DFT results

We ran r²SCAN on UOs₂Si₂ [I4/mmm, no. 139] and found that its field gradient Vzz (Si) is 1.39 ×10²¹ V/m² and its field gradient's asymmetry (Si) is 0.08.
We ran r²SCAN on Ca₃Ta₄O₁₂F₂ [R3̄m, no. 166] and found that its field gradient Vzz (Ca) is -4.49 ×10²¹ V/m², its field gradient's asymmetry (Ca) is 0.29, its quadrupole coupling size (Ca) is 4.43 MHz, its highest NQR line (Ca) is 0.941 MHz, its field gradient Vzz (F) is -1.81 ×10²¹ V/m² and its field gradient's asymmetry (F) is 0.00.
We ran r²SCAN+U on Ca₂TaWO₆ [P2₁/c, no. 14] and found that its field gradient Vzz (Ca) is -2.33 ×10²¹ V/m², its field gradient's asymmetry (Ca) is 0.34, its quadrupole coupling size (Ca) is 2.30 MHz, its highest NQR line (Ca) is 0.486 MHz, its field gradient Vzz (Ta) is -4.75 ×10²¹ V/m² and its field gradient's asymmetry (Ta) is 0.88.
When Ag₂MnInS₄ [I4̄, no. 82] is calculated with r²SCAN, the field gradient Vzz (Mn) is -0.37 ×10²¹ V/m², the field gradient's asymmetry (Mn) is 0.00, the quadrupole coupling size (Mn) is 2.98 MHz, the highest NQR line (Mn) is 0.894 MHz, the field gradient Vzz (In) is -0.97 ×10²¹ V/m² and the field gradient's asymmetry (In) is 0.00.
When Li₃Tl₃CaI₈ [R3̄m, no. 166] is calculated with r²SCAN+rVV10, the field gradient Vzz (Li) is -0.007 ×10²¹ V/m², the field gradient's asymmetry (Li) is 0.66, the quadrupole coupling size (Li) is 0.0070 MHz, the highest NQR line (Li) is 0.0037 MHz, the field gradient Vzz (Tl) is -5.36 ×10²¹ V/m² and the field gradient's asymmetry (Tl) is 0.22.
When MgTe₂O₅ [Pbcn, no. 60] is calculated with r²SCAN, the field gradient Vzz (Mg) is -0.55 ×10²¹ V/m², the field gradient's asymmetry (Mg) is 0.15, the quadrupole coupling size (Mg) is 2.63 MHz, the highest NQR line (Mg) is 0.784 MHz, the field gradient Vzz (Te) is -48.9 ×10²¹ V/m² and the field gradient's asymmetry (Te) is 0.53.
When Rb₃AuTe₂ [R3̄c, no. 167] is calculated with r²SCAN+rVV10, the field gradient Vzz (Rb) is 3.25 ×10²¹ V/m², the field gradient's asymmetry (Rb) is 0.23, the quadrupole coupling size (Rb) is 10.5 MHz, the highest NQR line (Rb) is 5.29 MHz, the field gradient Vzz (Te) is 33.0 ×10²¹ V/m² and the field gradient's asymmetry (Te) is 0.00.
When Zr₃Ni₂Zn₉ [Immm, no. 71] is calculated with r²SCAN, the field gradient Vzz (Ni) is -1.06 ×10²¹ V/m², the field gradient's asymmetry (Ni) is 0.41, the quadrupole coupling size (Ni) is 4.15 MHz and the highest NQR line (Ni) is 2.13 MHz.
When Ca2GeS4 [P21] is calculated with r²SCAN, the field gradient Vzz (Ge) is -1.93 ×10²¹ V/m², the field gradient's asymmetry (Ge) is 0.51, the quadrupole coupling size (Ge) is 9.16 MHz and the highest NQR line (Ge) is 1.49 MHz.
When Y₃IrCu₂Al₃ [P6̄2m, no. 189] is calculated with r²SCAN, the field gradient Vzz (Y) is -2.27 ×10²¹ V/m², the field gradient's asymmetry (Y) is 0.15, the field gradient Vzz (Cu) is 2.94 ×10²¹ V/m², the field gradient's asymmetry (Cu) is 0.00, the quadrupole coupling size (Cu) is 15.6 MHz and the highest NQR line (Cu) is 7.82 MHz.
We ran r²SCAN on La3IrPd [C2/m] and found that its field gradient Vzz (Pd) is 6.57 ×10²¹ V/m², its field gradient's asymmetry (Pd) is 0.91, its quadrupole coupling size (Pd) is 105 MHz and its highest NQR line (Pd) is 28.1 MHz.
When Y₂TiS₅ [Pnma, no. 62] is calculated with r²SCAN, the field gradient Vzz (Y) is 3.47 ×10²¹ V/m², the field gradient's asymmetry (Y) is 0.34, the field gradient Vzz (Ti) is -3.18 ×10²¹ V/m², the field gradient's asymmetry (Ti) is 0.71, the quadrupole coupling size (Ti) is 19.0 MHz and the highest NQR line (Ti) is 3.85 MHz.
We ran r²SCAN on Na₂Mg(SeO₄)₂·2H₂O [P1̄, no. 2] and found that its field gradient Vzz (Na) is -0.96 ×10²¹ V/m², its field gradient's asymmetry (Na) is 0.54, its quadrupole coupling size (Na) is 2.42 MHz, its highest NQR line (Na) is 1.27 MHz, its field gradient Vzz (Mg) is -1.39 ×10²¹ V/m² and its field gradient's asymmetry (Mg) is 0.55.
We ran r²SCAN on KNaAgPS₄ [I4̄, no. 82] and found that its field gradient Vzz (K) is -0.57 ×10²¹ V/m², its field gradient's asymmetry (K) is 0.00, its quadrupole coupling size (K) is 0.834 MHz, its highest NQR line (K) is 0.417 MHz, its field gradient Vzz (Na) is 1.27 ×10²¹ V/m² and its field gradient's asymmetry (Na) is 0.00.
When CaZr₂Ni₉ [R3̄m, no. 166] is calculated with r²SCAN, the field gradient Vzz (Ca) is 2.32 ×10²¹ V/m², the field gradient's asymmetry (Ca) is 0.00, the quadrupole coupling size (Ca) is 2.29 MHz, the highest NQR line (Ca) is 0.490 MHz, the field gradient Vzz (Zr) is 2.95 ×10²¹ V/m² and the field gradient's asymmetry (Zr) is 0.00.
When Tl₂PbNpCl₈ [P2/m, no. 10] is calculated with r²SCAN+U, the field gradient Vzz (Tl) is 13.4 ×10²¹ V/m², the field gradient's asymmetry (Tl) is 0.01, the field gradient Vzz (Pb) is -27.2 ×10²¹ V/m² and the field gradient's asymmetry (Pb) is 0.51.